Calculated properties

According to DFT-PBEsol, Sb randomly substituted for Al in cubic AlNi [Pm-3m] (Al-site fraction 24%, overall site fraction 11.8/100) (remark: a cell changed shape, which a film might not allow) has a mass density of 7.02 g/cm³ and a volume change relative to the perfect crystal with the same number of lattice sites (uncertainty at least 0.5 percentage points) of 9.5 %.
According to DFT-PBEsol, S randomly substituted for Rh in cubic Rh [Fm-3m] (N_defects/N_sites = 12.0/100) (remark: many defects may have changed form on relaxing; not fully relaxed) has a mass density of 11.4 g/cm³ and a volume change relative to the perfect crystal with the same number of lattice sites (uncertainty at least 0.5 percentage points) of 1.9 %.